DFT results

crystal & symmetry & case & theory & remark & result \\
\hline
Ta2NbW2Mo & I4mm & - & MACE-MPA-0 (machine-learned potential) & - & arithmetic mean of the Voigt and Reuss shear moduli 86.70 GPa; VRH Young's modulus 235.8 GPa; Γ-point frequency of the computational cell's topmost phonon branch 230.2 cm-1; energy relative to the composition-weighted average of Ta3W2Mo and Nb3W2Mo in their P4/mmm forms 1.851 meV atom⁻¹; Poisson's ratio νH in the Hill approximation 0.360; aggregate compressional wave velocity VP 5.154 km s⁻¹ \\
wurtzite ZnO & P63mc & H substituting for O, 1 in 24 & r²SCAN+D3(BJ) & - & ΔE_sub 4.70 eV \\
Nb2WMo2S10 & - & point defect Fe_Mo (site 2 of 2) in a sheet, sublattice concentration 1/4 & HSE & - & calculated largest gap near EF 0.757 eV; calculated energy separation between the highest filled and lowest empty states 0.080 eV \\
BaMgO2 & Pnma, no. 62 & - & GGA-PBEsol & - & transverse elastic wave velocity in the polycrystal 2.814 km s⁻¹; elastic Debye temperature θD 376.1 K \\
PdGeSe3 & C2/m, no. 12 & - & r²SCAN+rVV10 & - & cell volume per atom 24.5 Å3/atom \\
Ti3Ru & P4/mmm, no. 123 & point defect Hf_Ti (14-fold site), sublattice concentration 1/24 & HSE & - & near-Fermi-level density of states (DOS, window half-width ≈ 0.4 eV) 0.792 states/eV per atom \\
LaRhNiSnAs & P4/nmm, no. 129 & - & optB86b-vdW & doubtful: it includes the strain energy of another functional's geometry & formation energy from the elements -0.83 eV/atom \\
BaZn3Ga & I4mm, no. 107 & - & r²SCAN+D3(BJ)-ATM+SOC & - & near-Fermi-level density of states (DOS, window half-width ≈ 0.2 eV) 0.525 states/eV per atom \\
BaPdS2 & - & (110) film, about 11 Å thick & TASK & - & ionization energy 3.13 eV \\
(010)-oriented La3Pd3Ge surface & Imm2, no. 44 & slab thickness = 6.5 Å & SevenNet-l3i5 (machine-learned potential) & - & E_surf 0.77 J/m2 \\
Gd7RuI12 & R-3, no. 148 & - & r²SCAN & doubtful: the cell isn't fully relaxed & incompressibility 18 GPa \\
Mg6Bi2N & Fm-3m & (111) surface, 10.4 Å film & HSE & - & ionization energy 3.56 eV \\
SrMg4Zn & Pmma, no. 51 & neutral point defect V_Zn, 48-atom simulation cell & r²SCAN & - & average outward breathing displacement of the defect's nearest neighbours -0.016 angstrom; displacement d_max of the most displaced host atom 0.240 angstrom \\
Y2MnSnO6 & R3, no. 146 & - & GGA-PBEsol & - & maximum atom-resolved spin moment 3.969 Bohr magnetons \\
Ti3Ge & Pm-3n & Zn substituting for Ge, 1 in 8 & r²SCAN & - & ΔE_sub 1.25 eV \\
W5Si3 & C2/c, no. 15 & point defect In_W (6-fold site), sublattice concentration 1/20 & PET-MAD-S 1.6 (machine-learned potential) & - & ΔE_sub 3.09 eV \\
ScTi4Ir5 & P4/mmm & (110) surface, 8.3 Å film & HSEsol & doubtful: it includes the strain energy of another functional's geometry & E_surf 2.55 J/m2 \\
GaAlS3 & Cmc21, no. 36 & - & r²SCAN & - & average electron effective mass 0.47 m0 \\
(11-20)-oriented SrPt2Ge surface & P63/mmc, no. 194 & slab thickness = 10.8 Å & MACE-MPA-0 (machine-learned potential) & - & E_surf 0.91 J/m2 \\
Sc3Cu3SiGe2 & P31m, no. 157 & point defect Zn_Cu, sublattice concentration 1/9 & HSE12 & - & near-Fermi-level density of states (DOS, window half-width ≈ 0.4 eV) 0.148 states/eV per atom \\
Sr2HFCl2 & P-4m2, no. 115 & point defect Se_Cl, sublattice concentration 1/16 & HSE & - & calculated largest gap near EF 3.479 eV; calculated energy separation between the highest filled and lowest empty states 1.420 eV; total spin magnetic moment of the cell 1 Bohr magnetons \\
LiCl2 & P-1, no. 2 & point defect Na_Li, sublattice concentration 1/8 & GW (G₀W₀@r²SCAN) & - & calculated largest gap near EF 6.090 eV; calculated energy separation between the highest filled and lowest empty states 6.090 eV \\
ZrCu2Ga & P63/mmc & (10-10) surface, 10.8 Å film & GGA-PBEsol & - & near-Fermi-level density of states (DOS, window half-width ≈ 0.2 eV) 0.507 states/eV per atom \\
Sc4Co2Cu & R-3m & (10-11) surface, 11.2 Å film & SG4 & - & vacuum work function 2.98 eV \\
Mg2VI6 & P-31m, no. 162 & 2D sheet, 2-layer slab & rVV10 & - & total magnetic moment per atom 0.33 μB per atom \\
LaY3In2 & Pmc21 & (110) surface, 14.0 Å film & GGA-PBEsol & - & E_surf 1.14 J/m2 \\
TaW7 & P-4m2, no. 115 & neutral point defect H_i, supercell size: 32 atoms, chemical potential limit: W-rich & r²SCAN & - & formation energy 0.22 eV \\
Ba3ZrCr2O9 & P-3m1, no. 164 & neutral point defect V_O (next to 2 Cr), pure-element reservoirs, 30-atom supercell & HSE & doubtful: it includes the strain energy of another functional's geometry & formation energy 1.57 eV \\
(110)-oriented VCrFeSi surface & F-43m, no. 216 & slab thickness = 4.0 Å & r²SCAN & doubtful & total magnetic moment per atom 0.74 μB per atom \\
ordered Ta0.25Nb0.75C & Pm-3m, no. 221 & vanadium replacing tantalum, sublattice concentration 1/4 & SevenNet-0 (machine-learned potential) & - & ΔE_sub 0.95 eV \\
MgHg2STe2 & P1 & - & GGA-PBEsol & - & cell volume per atom 30.6 Å3/atom \\
SrBiAsO5 & P-1 & neutral Sr vacancy, 32-atom cell & GGA-PBEsol & - & total spin magnetic moment of the cell 0.000 Bohr magnetons; maximum atom-resolved spin moment 0.140 Bohr magnetons \\